Computed values

compound  system  functional  remark  Bader charge of Ta (ground state) [e]  Bader charge of Ta (with the core hole, counting its charge) [e]
bare θ-TaN(0001), ending in Ta  surface Ta atom (bonded to 3 N, and to O of the adsorbate; level with the adsorbate-free surface's top heavy atom) beside reacted MeOH (split into CH3O (on Ta) and H (on Ta)), coverage 1.12 per nm²  r2SCAN on r2SCAN+rVV10 geometries  the surface is metastable, as it has a lower form; other products may be lower  1.06  0.45